Q: What does r2SCAN give for half-Heusler ZrRuSb?
A: The a-axis lattice constant is 6.314 Å, the ρ is 8.286 g cm⁻³, the average nearest-neighbor distance is 2.734 Å and the shortest nearest-neighbor distance is 2.734 Å.

Q: What does r2SCAN give for a (100)-oriented VFePtPd surface (space group I-4m2) (t_film = 7.5 Å) (remark: doubtful)?
A: The workfunction is 4.3 eV.

Task: estimate the SevenNet-0 (machine-learned potential) result for cadmium incorporated on the gallium sublattice (CdGa) (site 2 of 5) in Ga5AlAsSb5 (space group P3m1) (1 out of 15).
Answer: substitutional energy 0.2 eV

Task: estimate the r2SCAN result for RbF2 (space group I4/mmm).
Answer: average volume per atom 19 Å³/atom

Task: estimate the HSE06 result for a (100)-oriented V5Au surface (space group Cmmm) (t_film = 8.7 Å) (remark: doubtful: it includes the strain energy of another functional's geometry).
Answer: E_surf 2.6 J/m2

Q: What does rMS-RPBEl give for RbFeO6I (space group P312) (remark: doubtful: it includes the strain energy of another functional's geometry)?
A: The ΔHf is -0.8 eV/atom.

Q: What does PBEsol give for a (110)-oriented Pb5SnS6 surface (space group P2/m) (t_film = 10.8 Å)?
A: The ionization potential is 4.6 eV.

Task: estimate the HISS result for a (110)-oriented TiNb2Ru3 surface (space group P4/mmm) (t_film = 8.6 Å).
Answer: electronic DOS in a window of about ±0.2 eV centered on the Fermi energy 0.458 states/eV per atom

Task: estimate the HSE03 result for a (11-20)-oriented AgInSe2 surface (space group R3m) (t_film = 6.5 Å) (remark: doubtful: this k-mesh is coarse for a metal).
Answer: electron affinity (EA) 4.5 eV

Task: estimate the SevenNet-0 (machine-learned potential) result for lithium incorporated on the magnesium sublattice (LiMg) in CaMgAg4 (space group F-43m) (1 out of 4).
Answer: substitutional energy 0.0 eV

Task: estimate the GFN1-xTB (tight binding) result for sulfur incorporated on the carbon sublattice (SC) in Si5C (space group P-4m2) (1 out of 8).
Answer: electronic DOS in a window of about ±0.4 eV centered on the Fermi energy 0.242 states/eV per atom

Task: estimate the PBEsol result for tin incorporated on the indium sublattice (SnIn) (site 1 of 3) in Ag2In (space group P-6m2) (1 out of 16) (remark: doubtful).
Answer: electronic DOS in a window of about ±0.4 eV centered on the Fermi energy 0.258 states/eV per atom

Q: What does HSE06 give for tin incorporated on the silicon sublattice (SnSi) in Ti5GeSi2 (space group Fmmm) (1 out of 8)?
A: The electronic DOS in a window of about ±0.4 eV centered on the Fermi energy is 0.717 states/eV per atom.

Q: What does PBEsol give for phosphorus incorporated on the sulfur sublattice (PS) (next to 2 Cd and 2 Mg) in Mg3Cd3S2Te4 (space group P1) (1 out of 6)?
A: The total spin magnetic moment of the cell is 0.982 Bohr magnetons and the maximum atom-resolved spin moment is 0.298 Bohr magnetons.

Q: What does r2SCAN give for a neutral Fe-on-Si antisite in Fe3Si (space group P4/mmm) (32-atom cell, Fe-rich) (remark: doubtful: it includes the strain energy of another functional's geometry)?
A: The formation energy E_f is -0.1 eV.

Task: estimate the r2SCAN+D3(BJ)-ATM result for a neutral Se vacancy (next to 2 Mo and 1 Nb) in a sheet of NbMoSe4 (36-atom cell).
Answer: workfunction 5.4 eV

Q: What does r2SCAN+SOC give for Ti5WRu6 (space group Immm) (remark: doubtful: it includes the strain energy of another functional's geometry)?
A: The ΔHf is -0.7 eV/atom.

Q: What does PBEsol give for a neutral missing rhodium atom (VRh) (10-fold site) in Rh5Sn7 (space group I4mm) (36-atom simulation cell)?
A: The electronic DOS in a window of about ±0.4 eV centered on the Fermi energy is 0.435 states/eV per atom.

Q: What does mBJ give for InTaO4 (space group C2)?
A: The calculated energy gap is 4.8 eV.

Task: estimate the r2SCAN+D4 result for antimony incorporated on the sulfur sublattice (SbS) in Hg2ZnSTe2 (space group I-4m2) (1 out of 5) (remark: doubtful).
Answer: total spin magnetic moment of the cell 0.250 Bohr magnetons and maximum atom-resolved spin moment 0.047 Bohr magnetons

Q: What does HISS give for a (001)-oriented Hf2CoNi6 surface (space group C2/m) (t_film = 11.9 Å) (remark: doubtful)?
A: The workfunction is 4.7 eV.

Task: estimate the PET-OMAD-S (machine-learned potential) result for Ti5Si (space group Cmmm).
Answer: ΔHf -0.3 eV/atom

Task: estimate the PBEsol+D3(BJ) result for a (100)-oriented AlSb surface (space group P4_2/mnm) (t_film = 11.2 Å).
Answer: electron affinity (EA) 4.5 eV
In the lab, AlSb (cubic, F-43m) shows an electron affinity of 3.6 eV.

Q: What does GW (G₀W₀@r2SCAN) give for YWN3 (space group Ama2)?
A: The calculated energy gap is 2.5 eV.

Task: estimate the HSE06 result for the (010) surface of SrHOBr (space group C2/m) (8.5 Å film).
Answer: calculated energy gap 5.4 eV

Task: estimate the HISS result for vanadium incorporated on the chromium sublattice in Cr4AgZnS8 (space group F-43m) (x_V = 12.5%).
Answer: total spin magnetic moment of the cell 21.36 Bohr magnetons and maximum atom-resolved spin moment 2.951 Bohr magnetons

Task: estimate the PBEsol result for LaInAl (space group Pnma).
Answer: ΔHf -0.5 eV/atom

Task: estimate the r2SCAN result for neutral boron in an interstitial position (B_i) in CsCl-type LaTl (space group Pm-3m) (32-atom simulation cell, La-rich chemical potentials).
Answer: formation energy E_f 1.1 eV

Task: estimate the PET-OMat-S (machine-learned potential) result for VW8Mo4 (space group R-3m).
Answer: VRH shear modulus G 125.3 GPa, aggregate Young's modulus Y (VRH) 326.3 GPa, second-order elastic constant C11 436.8 GPa, second-order elastic constant C12 188.4 GPa, second-order elastic constant C13 197.8 GPa and second-order elastic constant C33 428.3 GPa

Q: What does SCAN+rVV10 give for LaYGa2O6 (space group R32)?
A: The ΔHf is -3.1 eV/atom.

Task: estimate the HSE06 result for cadmium incorporated on the thallium sublattice (CdTl) in TlSbP2S6 (space group P2_1) (1 out of 4).
Answer: a-axis lattice constant 6.811 Å, lattice parameter b 8.119 Å, c lattice constant 9.672 Å, doped-site bond distance d_avg, averaged over the 12 nearest neighbours 3.338 Å and relative variation of the volume per atom 0.887 %

Task: estimate the LDA result for a (110)-oriented Ba2Cd surface (space group I4/mmm) (t_film = 11.9 Å).
Answer: electronic DOS in a window of about ±0.2 eV centered on the Fermi energy 1.163 states/eV per atom